Computed values

PBEsol gives the (010) face of Sr₃Au₄Al₂ (C2/m) (9.1 Å film) a surface energy σ of 0.90 J m-2.